DFT results

Calculations on Zn and Hf co-doped wurtzite GaN (8.33% and 8.33% of cation sites, respectively) ((0001) film at 0% biaxial strain, one quasi-random Ga40Zn4Hf4N48 cell) with r²SCAN (remark: not checked against measurements) yield a clamped static relative permittivity perpendicular to the c axis of 10.19 and a static dielectric constant parallel to c at constant strain, ε∥^S of 12.50.

Calculations on the reaction MoF6 → MoF6* (between the inhibitors) at a full inhibitor layer of pyridine (bound by pyridine → C5H4N* + ½ H2; 4.7 per nm²), less one molecule per cell, on clean W(110) surface (1.48 nm² cell, gas at 10 Pa) with transition-state theory on optB88-vdW//r2SCAN+rVV10 (remark: not checked against measurements; from a constrained structure, not a true saddle; the adsorbed precursor is ionized, so this holds only at about one per cell; the inhibitors move aside, over an unknown barrier; the top may be a constrained point on the way into the layer; with estimated vibrations) yield a log10[k(400 °C)/s⁻¹] for the adsorbed precursor state reacting of 12.3.

With PBE0-D3(BJ)//ωB97X-D3(BJ), we obtain for the product complex of the gas-phase ligand exchange Si(CH3)3(N(CH3)2) + Zn(C2H5)2 → Si(CH2CH3)(CH3)2(N(CH3)2) + Zn(C2H5)(CH3) (singlet) (remark: not checked against measurements) a ΔH(298 K) relative to separated reactants of -43.6 kJ/mol.

Calculations on the reaction Al(CH3)3Cl* + Cu* → Al(CH3)2Cl* + Cu(CH3)* on Cu(111) with RPBE//rev-vdW-DF2 (remark: the saddle is only one stage's, and another may be higher; DFT didn't follow the whole path; the top lies below the separated reactants or products) yield an ETS − EIS, with the reactants adsorbed separately as the initial state of -0.10 eV.

With ωB97X-D3(BJ), we obtain for gaseous AlHBr (name: bromohydridoaluminium) a Hirshfeld charge of the aluminum atom of 0.34 e, a Hirshfeld charge of the hydrogen atom of -0.14 e, a Hirshfeld charge of the bromine atom of -0.20 e, a Hirshfeld spin population on the Al atom of 0.78, a Hirshfeld spin population on the H atom of 0.12 and a Hirshfeld spin population on the Br atom of 0.10.

With optB88-vdW//rev-vdW-DF2, we obtain for atomic Si adsorbed on Rh(211) precovered with 20.6 Si per nm² (1.07 nm² cell) (remark: the same calculation in rev-vdW-DF2 missed its lab check on clean surfaces; the surface itself rearranges; the layer rearranges into a lower form than its reference; an adsorbed state may be short-lived; the layer has a lower arrangement that the search missed) an energy of formation from SiH4(g) and H2(g) of 0.14 eV and a coverage-induced change in adsorption energy from the clean surface (positive if weaker) of 2.43 eV.

Calculations on the gas-phase ion-pair formation e⁻ + CoCl3 → CoCl2⁺ + Cl⁻ + e⁻ with r2SCAN-D4//ωB97X-D3(BJ) (remark: not checked against measurements) yield an Eth (thermochemical, 0 K) of 8.92 eV.

Calculations on an O atom (bonded to 1 In, 2 Ga and 1 Zn at 1.86 to 2.25 Å) in amorphous In-Ga-Zn oxide (In:Ga:Zn = 4:2:3) (defect-free, quenched sample 6) with r²SCAN (remark: such values missed their lab check; a learned potential made the glass) yield a ¹⁷O quadrupolar coupling constant C_Q of -2.36 MHz and an EFG asymmetry parameter η of 0.86.

With r2SCAN+rVV10, we obtain for a slab model of the orthorhombic Pca21 Hf0.5Zr0.5O2 (001) surface (free-standing, 3 cation layers) (polar axis c, Hf and Zr in alternate planes, with 1 × (F⁻ added on the positive face and O replaced by F on the negative face) per 26 Å² cell) (remark: not checked against measurements) a mean nearest-neighbor cation–anion distance in cation layer 1 from the polarization's positive face of 2.064 Å, a mean nearest-neighbor cation–anion distance in cation layer 2 from the polarization's positive face of 2.147 Å and a mean nearest-neighbor cation–anion distance in cation layer 3 from the polarization's positive face of 2.092 Å.

With optB88-vdW//rev-vdW-DF2, we obtain for the reaction SiH2N(CH3)2* → N(CH3)2* + SiH2* on Co/Si-terminated CoSi(100) (remark: the same calculation in rev-vdW-DF2 missed its lab check; further bonds break past the saddle) an activation barrier relative to the adsorbed reactant of 1.30 eV.

Calculations on the reaction GaCl3 → GaCl2* + Cl* on amorphous Al2O3 surface with an OH density of 7.2 nm⁻² (1.11 nm² cell) with rev-vdW-DF2//r2SCAN+rVV10 (remark: r2SCAN+rVV10 missed its lab check on barriers; a higher saddle may lie on the way; includes a surface proton's move; one patch of a glass that a learned potential made; other bonds change too; the slab has a lower form) yield a ΔE‡ (from the adsorbed state) of 0.40 eV.

With r²SCAN, we obtain for an In atom (bonded to 6 O at 2.10 to 2.28 Å) (the higher in coupling of 2 such) in a-In–Ga–Zn–O with cation ratio In:Ga:Zn = 1:1:2 (defect-free, quenched sample 6) (remark: such values missed their lab check, which had only other elements; a learned potential made the glass) a ¹¹⁵In NQCC (C_Q) of 94 MHz and an EFG asymmetry parameter η of 0.60.

Calculations on the reaction SiI* → I* + Si* on Si-terminated ZrSi2(021) (axes c < a < b) with optB88-vdW//rev-vdW-DF2 (remark: the same calculation in rev-vdW-DF2 missed its lab check) yield an activation barrier relative to the adsorbed reactant of 0.39 eV.

With r2SCAN+rVV10, we obtain for a free-standing (101) film of 8 cation layers cut from polar orthorhombic (Pca21) ZrO2 (polar axis c, with 1 × (Cl⁻ added on the positive face and H⁺ added on the negative face) per 37 Å² cell) (remark: not checked against measurements) an effective coordination number (ECN) in cation layer 1, counting from the positively polarised face of 5.1, an effective coordination number (ECN) in cation layer 2, counting from the positively polarised face of 6.7, an effective coordination number (ECN) in cation layer 3, counting from the positively polarised face of 6.8, an effective coordination number (ECN) in cation layer 4, counting from the positively polarised face of 6.8, an effective coordination number (ECN) in cation layer 5, counting from the positively polarised face of 6.7 and an effective coordination number (ECN) in cation layer 6, counting from the positively polarised face of 6.7.

Calculations on the recoil ejection of SiF3 from the surface of Si0.5Ge0.5(100)-(2×1), with one H on each dimer atom, then modified (H replaced by F: 6.5 per nm²) (kick along the outward normal to the group SiF3 as a whole, which has 1 Si-Ge bond to the surface and whose Si lies 0.98 Å below the highest atom, 1.22 nm² cell at 0 K) with r2SCAN molecular dynamics (remark: not checked against measurements) yield an estimated final outward KE of escaped SiF3 following a recoil of 3.594 eV of 0.01 eV, an estimated final outward KE of escaped SiF3 following a recoil of 3.792 eV of 0.22 eV and an estimated final outward KE of escaped SiF3 following a recoil of 4.259 eV of 0.74 eV.

Calculations on gaseous BH3(PH3)⁺ (doublet, cation of: trihydrido(phosphine)boron) with ωB97X-D3(BJ) yield a largest ∠H–B–P of 123 degrees.